Computed values

single H adatom on a freestanding 1T-PtS2 monolayer
functional: hybrid DFT (HSE06)
remark: such sites, shapes and spins missed their lab check
perpendicular height of the H atom above the sheet's outermost atomic plane for q = 0: 1.10 Å
Bader charge on H (q = 0): 0.02 e
total magnetic moment (spin only) in charge state -1: 0.0 μB
d(H–S) to the nearest neighbour at q = -1: 1.57 Å
Bader charge on H (q = -1): 0.16 e

V atom occupying the molybdenum site next to adsorbed atomic hydrogen in a single 2H-MoTe2 layer in vacuum
functional: hybrid DFT (HSE06)
remark: the same atoms are lower as another defect; such sites, shapes and spins missed their lab check
perpendicular height of the H atom above the sheet's outermost atomic plane for q = -2: 1.34 Å
Bader charge on H (q = -2): -0.23 e